Computed values

Within r2SCAN+rVV10 + harmonic transition-state theory on rescaled rev-vdW-DF2 geometries and vibrations, hydrogen outdiffusion at the ruthenium (10-10) surface (most weakly bound H of a 10.1 atoms/nm² adlayer (7 per cell), others left on the surface, from its most stable site ≤2.15 Å deep to the most stable surface site, no tunneling) (remark: not checked against measurements) is found to have a log10 of the rate constant in s⁻¹ (200 °C) of 11.1, a log10 of the rate constant in s⁻¹ (300 °C) of 11.4 and a log10 of the rate constant in s⁻¹ (400 °C) of 11.7.

Within RPBE + harmonic transition-state theory on rescaled rev-vdW-DF2 geometries and vibrations, migration of the O atom from a deeper site toward the Sc-terminated (010) surface of ScSi (axes c < a < b, 1.7 O atoms/nm², from its most stable site 2.15 to 4.3 Å deep to that up to 2.15 Å deep) (remark: not checked against measurements; run without spin, though it may be magnetic) is found to have a log10 of the rate constant in s⁻¹ (200 °C) of 1.8, a log10 of the rate constant in s⁻¹ (300 °C) of 3.7 and a log10 of the rate constant in s⁻¹ (400 °C) of 5.1.